First-principles data

crystal  symmetry  method  result
HfZrCTe  P-6m2  r2SCAN  (ρλ)_max (worst transport axis) 46.8 ×10⁻¹⁶ Ω m²
Cr₄Ni₁₅Zn  P4/mmm  r2SCAN  (ρλ)_max (worst transport axis) 27.3 ×10⁻¹⁶ Ω m²; spin polarization of the current 16 %
LuFe₄Ge₂  Pnnm  r2SCAN  (ρλ)_max (worst transport axis) 22.3 ×10⁻¹⁶ Ω m²; spin polarization of the current 47 %
HfFeSi₂  Pnma  r2SCAN  (ρλ)_max (worst transport axis) 197 ×10⁻¹⁶ Ω m²
RhPd6Au  P4/mmm  r2SCAN  (ρλ)_max (worst transport axis) 13.5 ×10⁻¹⁶ Ω m²; spin polarization of the current 11 %
Hf₃Ir₂Sn₃  P-62m  r2SCAN  (ρλ)_max (worst transport axis) 28.2 ×10⁻¹⁶ Ω m²
SrCuGa₂Al  I-4m2  r2SCAN  (ρλ)_max (worst transport axis) 14.5 ×10⁻¹⁶ Ω m²
CoNiPd₂As₂  Ibam  r2SCAN  (ρλ)_max (worst transport axis) 32.3 ×10⁻¹⁶ Ω m²